diamond cubic Si (Fd-3m), C on Si's site, neutral, 1e20 defects/cm³ | PBEsol (partly with r²SCAN force constants) + T-matrix and Boltzmann transport (remark: the same calculation in r2SCAN missed its lab check) | lattice thermal conductivity κL at 300 K in the mass-only approximation for defect scattering: 120 W/(m·K) | lattice thermal conductivity at 300 K with defect scattering from force-constant changes only: 104 W/(m·K)